Simulation summary

rock-salt PbSe in Fm-3m, +5.4% shear strain between [001] and [110]
functional: HSE06 hybrid DFT
average nearest-neighbor distance: 3.086 Å
shortest Se–X distance (X in the first shell): 3.086 Å
largest Se–ligand distance in the first coordination shell: 3.087 Å

stannite CZGSe, strained +5.4% in shear between [001] and [100]
functional: r2SCAN meta-GGA
average nearest-neighbor distance: 2.397 Å
shortest Se–X distance (X in the first shell): 2.385 Å
largest Se–ligand distance in the first coordination shell: 2.491 Å

HfPdGe in F-43m, lattice fixed to that of TiPdGe
functional: DFT (PBEsol)
average nearest-neighbor distance: 2.548 Å
mean distance between the hafnium site and the 4 closest atoms: 2.548 Å

MgCdZnS3 in P1, lattice fixed to that of MgCdZnSe3
functional: DFT (PBEsol)
average nearest-neighbor distance: 2.486 Å
mean distance between the sulfur site and the 4 closest atoms: 2.549 Å

In3BP4 in R3m, lattice fixed to that of Ga3BP4
functional: r2SCAN meta-GGA
average nearest-neighbor distance: 2.193 Å
mean distance between the indium site and the 4 closest atoms: 2.343 Å

BaHfSb2O8 in C2/m, on the lattice of BaHfAs2O8
functional: r2SCAN meta-GGA
average nearest-neighbor distance: 1.947 Å
mean distance between the antimony site and the 4 closest atoms: 1.864 Å

InSi5 in P4/mmm, on the lattice of InAl5
functional: r2SCAN meta-GGA
average nearest-neighbor distance: 2.700 Å
mean distance between the silicon site and the 12 closest atoms: 2.860 Å

Sr2Zn2OSe2F2 in I4/mmm, lattice fixed to that of Ba2Zn2OSe2F2
functional: r2SCAN meta-GGA
average nearest-neighbor distance: 2.456 Å
mean distance between the strontium site and the 4 closest atoms: 2.545 Å

Ba2H3Br in P-3m1, lattice fixed to that of Ba2H3I
functional: r2SCAN meta-GGA
average nearest-neighbor distance: 2.832 Å
mean distance between the bromine site and the 20 closest atoms: 4.005 Å

Sc4GaAs5 in Imm2, lattice fixed to that of In4GaAs5
functional: r2SCAN meta-GGA
average nearest-neighbor distance: 2.573 Å
mean distance between the scandium site and the 4 closest atoms: 2.634 Å

MgZn2Se3 in I-4m2, -3% biaxial strain in the (001) plane, other dimensions held
functional: r2SCAN meta-GGA
average nearest-neighbor distance: 2.430 Å
shortest Mg–X distance (X in the first shell): 2.501 Å
largest Mg–ligand distance in the first coordination shell: 2.501 Å

Sr4HfPbO8 in P2/m, strained +2.25% in shear between [001] and [010]
functional: r2SCAN meta-GGA
average nearest-neighbor distance: 2.241 Å
shortest Sr–X distance (X in the first shell): 2.484 Å
largest Sr–ligand distance in the first coordination shell: 2.929 Å

ZrRuSn in P-62m, lattice fixed to that of ZrRuAl
functional: DFT (PBEsol)
average nearest-neighbor distance: 2.668 Å
mean distance between the tin site and the 4 closest atoms: 2.621 Å

AgCuHgGeS4 in I-4, on the lattice of AgCuHgSnS4
functional: r2SCAN meta-GGA
average nearest-neighbor distance: 2.377 Å
mean distance between the germanium site and the 4 closest atoms: 2.283 Å

Cu4BP in P4/mmm, on the lattice of Ni4BP
functional: r2SCAN meta-GGA
average nearest-neighbor distance: 2.129 Å
mean distance between the copper site and the 10 closest atoms: 2.374 Å

copper cadmium germanium selenide in I-4, lattice fixed to that of Cu2ZnGeSe4
functional: r2SCAN meta-GGA
average nearest-neighbor distance: 2.384 Å
mean distance between the cadmium site and the 4 closest atoms: 2.582 Å

NbRh2Zn in P4/mmm, on the lattice of MoRh2Zn
functional: r2SCAN meta-GGA
average nearest-neighbor distance: 2.626 Å
mean distance between the niobium site and the 12 closest atoms: 2.752 Å

white tin (elemental tin), [001] axis strained by +1%, remaining dimensions unchanged
functional: r2SCAN meta-GGA
average nearest-neighbor distance: 3.043 Å
shortest Sn–X distance (X in the first shell): 3.043 Å
largest Sn–ligand distance in the first coordination shell: 3.237 Å

RbBrF in I4/mmm, lattice fixed to that of RbIF
functional: HSE06 hybrid DFT
average nearest-neighbor distance: 2.642 Å
mean distance between the bromine site and the 2 closest atoms: 2.517 Å

SrCaNBr in R-3m, lattice fixed to that of SrCaNI
functional: HSE06 hybrid DFT
average nearest-neighbor distance: 2.775 Å
mean distance between the bromine site and the 6 closest atoms: 3.342 Å

MgZnTe2 in P-4m2, +1.5% biaxial strain in the (100) plane, other dimensions held
functional: r2SCAN meta-GGA
average nearest-neighbor distance: 2.722 Å
shortest Te–X distance (X in the first shell): 2.690 Å
largest Te–ligand distance in the first coordination shell: 2.811 Å

Ti2CoAl3 in P4/mmm, lattice fixed to that of Mn2CoAl3
functional: r2SCAN meta-GGA
average nearest-neighbor distance: 2.521 Å
mean distance between the titanium site and the 12 closest atoms: 2.708 Å

AgPbF6 in P-1, lattice fixed to that of AgSnF6
functional: DFT (PBEsol)
average nearest-neighbor distance: 2.061 Å
mean distance between the lead site and the 6 closest atoms: 2.097 Å

caesium cadmium chloride in P63/mmc, lattice fixed to that of FrCdCl3
functional: r2SCAN meta-GGA
average nearest-neighbor distance: 2.866 Å
mean distance between the cesium site and the 12 closest atoms: 3.847 Å